CdSbO2I (P21/m) was studied in AM05, where its lowest zone-centre optic mode frequency (negative when imaginary) equals 50.99 cm^-1.